Computed values

| Compound | Case | Method | Remark | Result |
|---|---|---|---|---|
| non-crystalline In–Ga–Zn oxide with [In]:[Ga]:[Zn] = 2:1:1 | O atom (bonded to 1 Ga and 2 Zn at 1.85 to 2.00 Å), quenched structure 2, no defects | r2SCAN with semicore states | such values missed their lab check; a learned potential made the glass | C_Q(¹⁷O) 5.75 MHz |
| a-InGaZnO4 | O atom (bonded to 1 In, 1 Ga and 1 Zn; 3.90 Å from the defect) at an O vacancy holding one H (charge +1; as H on metal; the missing O was bonded to 3 In; nearest metals In at 2.0 Å, In at 2.1 Å, In at 2.3 Å, Zn at 3.1 Å and In at 3.1 Å) | HSE06 on r2SCAN geometries | such values missed their lab check; a learned potential made the glass | C_Q(¹⁷O) 4.51 MHz |
| non-crystalline In–Ga–Zn oxide with [In]:[Ga]:[Zn] = 10:1:1 | O atom (bonded to 3 In at 2.10 to 2.15 Å) (the lower in coupling of 2 such), quenched structure 2, no defects | HSE06 on r2SCAN geometries | such values missed their lab check; a learned potential made the glass | C_Q(¹⁷O) 2.19 MHz |
| amorphous In-Ga-O with In:Ga = 1:5 | O atom (bonded to 3 Ga; 3.98 Å from the defect) at interstitial H (charge -1; as H on metal; nearest metals Ga at 1.7 Å, Ga at 1.8 Å, Ga at 2.3 Å, Ga at 2.8 Å and In at 3.3 Å) | r2SCAN | such values missed their lab check; a learned potential made the glass; usually not the lowest form at this charge | C_Q(¹⁷O) 5.46 MHz; η_Q 0.59 |
| amorphous In-Ga-Zn oxide (In:Ga:Zn = 4:1:1) | O atom (bonded to 2 In and 2 Zn at 1.89 to 2.17 Å), defect-free, quenched sample 1 | HSE06 on r2SCAN geometries | such values missed their lab check; a learned potential made the glass | C_Q(¹⁷O) 2.61 MHz |